ordered Sn₀.₅Ge₀.₅Te (C2), V_Sn× defect (site 3 of 3), 36-site supercell, all Δμ = 0 relative to the elemental phases by GGA-PBEsol (remark: doubtful) => formation enthalpy 0.61 eV
Ba₂FeTaO₆ (barium iron tantalate) (P4/mmm), V_O× defect (next to 2 Fe), 30-site supercell, all Δμ = 0 relative to the elemental phases by HSE06 hybrid DFT (remark: not the ground state; doubtful: it includes the strain energy of another functional's geometry) => formation enthalpy 3.96 eV
Mg₃Al₂Se₆ (R3), Al_Mg× defect, 33-site supercell, all Δμ = 0 relative to the elemental phases by GGA-PBEsol (remark: doubtful) => formation enthalpy 2.16 eV
ordered MoS₀.₅Se₀.₅Te, V_Se× defect in a sheet, 36-site supercell, all Δμ = 0 relative to the elemental phases by DFT-LDA (remark: doubtful: it includes the strain energy of another functional's geometry) => formation enthalpy 3.07 eV
FeCoPt₂ (Cm), V_Co× defect, 36-site supercell, all Δμ = 0 relative to the elemental phases by GGA-PBEsol => formation enthalpy 1.54 eV
tetragonal PdO (P42/mmc), neutral Pd vacancy, 32-atom cell, O-rich by vdW-DF (remark: doubtful: it includes the strain energy of another functional's geometry) => formation enthalpy -0.56 eV
Co₂PdNi₆ (C2/m), Co_Pd× defect, 36-site supercell, all Δμ = 0 relative to the elemental phases by MACE-MPA-0 (machine-learned potential) => formation enthalpy -0.10 eV
Ca₂Pt₃PdSi₄ (C222), Pd_Ca× defect, 30-site supercell, all Δμ = 0 relative to the elemental phases by PET-OMat-S (machine-learned potential) => formation enthalpy 2.21 eV
Cs₂PtSSe (Imm2), S_Se× defect, 35-site supercell, all Δμ = 0 relative to the elemental phases by HSE06 hybrid DFT (remark: doubtful: it includes the strain energy of another functional's geometry) => formation enthalpy 0.00 eV
Sr2Au2PAs (P-6m2), neutral Au vacancy (next to 3 As), 24-atom cell, from the pure elements by MACE-MPA-0 (machine-learned potential) => formation enthalpy 0.61 eV
Y₃PdIn₅ (P31m), Pdᵢ× defect, 27-site supercell, all Δμ = 0 relative to the elemental phases by r2SCAN meta-GGA => formation enthalpy 0.50 eV
LaFeSi₂ (P2₁/m), Fe_Si× defect (3-fold site), 32-site supercell, all Δμ = 0 relative to the elemental phases by MACE-MPA-0 (machine-learned potential) => formation enthalpy 1.98 eV
ordered In₀.₈₇₅Ga₀.₁₂₅P₀.₁₂₅As₀.₈₇₅ (P1), Ga_As× defect (site 4 of 7), 32-site supercell, all Δμ = 0 relative to the elemental phases by PET-OMAD-S+D3(BJ) (machine-learned potential) => formation enthalpy 1.81 eV
Hf₅Bi₄ (I4/m), V_Hf× defect (13-fold site), Bi-rich environment, 27 atoms per supercell by MACE-MPA-0 (machine-learned potential) => formation enthalpy 1.06 eV
ScPdAg (Cmcm), neutral Ag vacancy, 36-atom cell, from the pure elements by MS-B86bl (remark: doubtful: it includes the strain energy of another functional's geometry) => formation enthalpy 0.94 eV
Ga3Al5P2As6 (R3m), neutral Ga vacancy (site 1 of 3), 48-atom cell, from the pure elements by PET-OMAD-S (machine-learned potential) => formation enthalpy 3.24 eV
PdPt₃Ge₂ (Pmc2₁), V_Pt× defect (site 3 of 3), 24-site supercell, all Δμ = 0 relative to the elemental phases by r2SCAN+SOC (remark: doubtful: it includes the strain energy of another functional's geometry) => formation enthalpy 0.29 eV
Fe₇NiB₄ (Amm2), V_Fe× defect (site 1 of 5), 36-site supercell, all Δμ = 0 relative to the elemental phases by r2SCAN meta-GGA => formation enthalpy 1.90 eV
Y₄FeGe₈ (Pmm2), Geᵢ× defect, 26-site supercell, all Δμ = 0 relative to the elemental phases by GGA-PBEsol => formation enthalpy 0.67 eV
Sc2In3Ga3N8 (Cm), neutral Ga vacancy (site 1 of 3), 32-atom cell, from the pure elements by r2SCAN meta-GGA (remark: doubtful: the cell, or its vacuum, may be too small for this result) => formation enthalpy 6.70 eV
Sr3Pd7Si2 (C2/m), neutral Si vacancy, 36-atom cell, from the pure elements by r2SCAN meta-GGA => formation enthalpy 1.53 eV
ordered PtS₀.₈Se₀.₆Te₀.₆ (P3m1), Teᵢ× defect, 45-site supercell, all Δμ = 0 relative to the elemental phases by r2SCAN+D3(BJ) (remark: doubtful: the cell, or its vacuum, may be too small for this result) => formation enthalpy 2.14 eV
Sr₃Ni₄Sb₄ (I4̄2m), Sb_Ni× defect, 33-site supercell, all Δμ = 0 relative to the elemental phases by GGA-PBEsol => formation enthalpy 1.23 eV
ScAlNb₂O₈ (Cm), Nbᵢ× defect, 36-site supercell, all Δμ = 0 relative to the elemental phases by optB88-vdW (remark: doubtful: it includes the strain energy of another functional's geometry) => formation enthalpy 1.92 eV
MgRhPdGa (F4̄3m), Ga_Pd× defect, 32-site supercell, all Δμ = 0 relative to the elemental phases by SCAN (remark: doubtful: it includes the strain energy of another functional's geometry) => formation enthalpy 1.97 eV
ordered In₀.₅Ga₀.₅P₀.₅As₀.₅ (R3m), V_P× defect (site 2 of 4), 48-site supercell, all Δμ = 0 relative to the elemental phases by PET-OMat-S (machine-learned potential) => formation enthalpy 1.95 eV
Au₅Cu (P6̄2m), Oᵢ× defect, Cu-rich environment, 36 atoms per supercell by r2SCAN+rVV10 => formation enthalpy 0.68 eV
In₃As₂Sb (P6₃mc), As_Sb× defect, 36-site supercell, all Δμ = 0 relative to the elemental phases by BEEF-vdW (remark: doubtful: it includes the strain energy of another functional's geometry) => formation enthalpy -0.59 eV
ordered HgS₀.₁₂₅Te₀.₈₇₅ (Fmm2), Oᵢ× defect, 32-site supercell, all Δμ = 0 relative to the elemental phases by r2SCAN+D4 (remark: doubtful: it includes the strain energy of another functional's geometry) => formation enthalpy -0.41 eV
K3Pt2O4 (Cmcm), neutral Pt vacancy (site 1 of 2), 36-atom cell, from the pure elements by HSE06 hybrid DFT (remark: doubtful: it includes the strain energy of another functional's geometry) => formation enthalpy 2.79 eV
VMn2Al5 (I4/mmm), neutral H interstitial, 32-atom cell, from the pure elements by SOGGA (remark: doubtful: it includes the strain energy of another functional's geometry) => formation enthalpy 0.17 eV
ordered MgGa₀.₅Al₁.₅O₄ (R3m), V_O× defect (next to 3 Al and 1 Mg), 56-site supercell, all Δμ = 0 relative to the elemental phases by r2SCAN meta-GGA => formation enthalpy 7.19 eV